First-principles data

TaVPd6 (P4/mmm), Mo substituting for V, 1 in 4 / r²SCAN / D(E) averaged from about 0.4 eV below to about 0.4 eV above EF: 0.504 states/eV per atom / net spin magnetic moment per cell: 9.977 Bohr magnetons / maximum local spin moment: 2.173 Bohr magnetons
Hf₂Zr₃Sb₃ (P6₃/mcm), neutral hydrogen interstitial (Hᵢ), 32-atom cell / r²SCAN / D(E) averaged from about 0.4 eV below to about 0.4 eV above EF: 0.698 states/eV per atom
AuAgIn (I4mm), magnesium substituting for indium (Mg_In), 11.1% Mg / r²SCAN / D(E) averaged from about 0.4 eV below to about 0.4 eV above EF: 0.297 states/eV per atom
TaMo₄CN₄ (P3m1), neutral nitrogen vacancy (V_N) (site 3 of 4), 40-atom cell / DFT-LDA / D(E) averaged from about 0.4 eV below to about 0.4 eV above EF: 0.376 states/eV per atom
Pd7ZnSb2As2 (C2/m), In substituting for Zn, 1 in 4 / HSE12s / D(E) averaged from about 0.4 eV below to about 0.4 eV above EF: 0.324 states/eV per atom
LaAg₈Te₆ (R3̄), gold substituting for silver (Au_Ag) (7-fold site), 1 in 16 / mBEEF / D(E) averaged from about 0.4 eV below to about 0.4 eV above EF: 0.396 states/eV per atom
Ni₃Au₂In₂ (R3̄m), gallium substituting for indium (Ga_In), 12.5% Ga / HSE / D(E) averaged from about 0.4 eV below to about 0.4 eV above EF: 0.398 states/eV per atom
HfZr5FeAs2 (Amm2) / r²SCAN / D(E) averaged from about 0.4 eV below to about 0.4 eV above EF: 0.812 states/eV per atom / mixing energy relative to Zr₆FeAs₂ and Hf₆FeAs₂ in the P6̄2m structure: 13.30 meV per atom
A15 Cr₃Ir, tantalum substituting for chromium (Ta_Cr), 1 in 24 / DFT-LDA / D(E) averaged from about 0.4 eV below to about 0.4 eV above EF: 1.378 states/eV per atom
SrLaSi₄ (I4̄m2) / GGA-PBEsol / D(E) averaged from about 0.4 eV below to about 0.4 eV above EF: 0.364 states/eV per atom
Ca₂HfTaN₄ (P2/m) / optB88-vdW / D(E) averaged from about 0.4 eV below to about 0.4 eV above EF: 0.202 states/eV per atom
YAgAl₄Ge₂ (R3̄m), lead substituting for silver (Pb_Ag), 1 in 4 / EV93 / D(E) averaged from about 0.4 eV below to about 0.4 eV above EF: 0.336 states/eV per atom
ScRhGa₅ (P4/mmm), gold substituting for rhodium (Au_Rh), 1 in 4 / HSE03 / D(E) averaged from about 0.4 eV below to about 0.4 eV above EF: 0.272 states/eV per atom
Li₃Ca₃Zn₅Sn (Imm2) / SG4 / D(E) averaged from about 0.4 eV below to about 0.4 eV above EF: 0.485 states/eV per atom
SrMo₆PS₇ (R3̄), far pair / r²SCAN / D(E) averaged from about 0.4 eV below to about 0.4 eV above EF: 0.468 states/eV per atom
CuAu-type NbIr, molybdenum substituting for niobium (Mo_Nb), 1 in 16 / r²SCAN / D(E) averaged from about 0.4 eV below to about 0.4 eV above EF: 0.744 states/eV per atom